RPBE//rev-vdW-DF2 gives the surface reaction NH3* + F* ⟶ NH2* + HF* on the Al/Ir-terminated IrAl(110) slab (remark: not checked against measurements) a reaction energy (each species adsorbed separately) of 0.89 eV.